Simulation summary

r2SCAN+rVV10 run on rearranged OH-bearing amorphous Al2O3 surface at an adsorbed HCl coverage of 5.4 nm⁻², surface area of 1.11 nm² per cell (remark: a rebuilt layer, which a real surface needn't reach; from a provisional projection; one patch of a glass that a learned potential made) finished: mean ICOHP per H-O bond, added H with 1 O neighbors = -8.94 eV, ⟨ICOBI⟩(H–O), added H, CN_O = 1 = 0.72
r2SCAN+rVV10 run on hydroxylated anatase TiO2(001), with 4.7 terminal OH per nm², after adsorbing 3.1 HF per nm², 1.28 nm² cell (remark: from a provisional projection) finished: mean ICOHP per H-O bond, added H with 1 O neighbors = -9.25 eV, ⟨ICOBI⟩(H–O), added H, CN_O = 1 = 0.77
r2SCAN+rVV10 run on hydroxylated monoclinic HfO2(-111) at 2.3 terminal and 2.3 bridging OH per 100 Å², after adsorbing 6.1 HF per 100 Å², surface area of 1.31 nm² per cell (remark: a rebuilt layer, which a real surface needn't reach; from a provisional projection) finished: mean ICOHP per H-O bond, added H with 1 O neighbors = -9.03 eV, ⟨ICOBI⟩(H–O), added H, CN_O = 1 = 0.72
r2SCAN+rVV10 run on (0001) face of low quartz (SiO2), initially adsorbate-free and closed by Si–O–Si linkages, with HF adsorbed to an areal density of 3.5 nm⁻², surface area of 1.44 nm² per cell (remark: a rebuilt layer, which a real surface needn't reach; from a provisional projection) finished: mean ICOHP per H-O bond, added H with 1 O neighbors = -9.27 eV, ⟨ICOBI⟩(H–O), added H, CN_O = 1 = 0.78